Simulation summary

orthorhombic IrRu7Si8 (space group Fmmm, No. 69), neutral vacancy on the Si sublattice (V(Si)) (next to 2 Ir and 6 Ru), 32-atom cell by HSE (remark: doubtful) -> density of states within about 0.4 eV of the Fermi energy 0.138 states/eV per atom
tetragonal Ga4La3Cl (space group I4/mcm, No. 140), F substitutional on Cl (F(Cl)), 1 in 4 by r2SCAN+rVV10 -> density of states within about 0.4 eV of the Fermi energy 0.344 states/eV per atom